Calculated properties

Task: estimate the PBE result for charge-neutral OV in 3C-SiC with a pair of germanium atoms in cap positions at an applied strain of (+1.5, +1.5, −1.5)%.
Answer: ZPL energy 1.150 eV, Huang-Rhys coupling constant S 0.832, radiative lifetime 41.7 ns and Stark-shift dipole moment in the z direction -1.33 D

Task: estimate the DFT-r2SCAN result for PaAl4 (space group P4/mmm).
Answer: mean atomic volume 19.5 Å^3/atom

Task: estimate the DFT-HSE06 result for Cs₆S₁₁ (space group Cm).
Answer: calculated E_g 2.07 eV

Task: estimate the r²SCAN result for Ga-doped Ge (10^20.47 cm⁻³) grown at 900 °C (remark: an upper limit).
Answer: log10 of the compensating charge density in cm⁻³ 12

Task: estimate the DFT-PBE result for Ca2Au3 (space group Cmcm).
Answer: mean atomic volume 24.6 Å^3/atom

Q: What does a learned potential, on a structure that the potential relaxed and DFT didn't give for ScIr4B4 (space group P42/n)?
A: The volume of the MLFF-optimized structure without DFT optimization is 11.43 Å^3/atom, the E_f (MLIP energy and geometry, not DFT-relaxed) is -0.449 eV/atom and the ML-potential decomposition energy (negative if stable, structure relaxed by the potential and not by DFT) is 68 meV/atom.

Q: What does DFT-HSE06 give for CsYBe₄N₄ (space group P4/nbm)?
A: The calculated smallest direct band-gap energy E_g,dir is 2.54 eV.

Task: estimate the LDA (rigid bands) result for Cl|Ge1Si2Ge2|H at −1% strain with 15×10¹² electrons per cm².
Answer: V_g -0.00279 V and capacitance-equivalent thickness t_CET 1.63 nm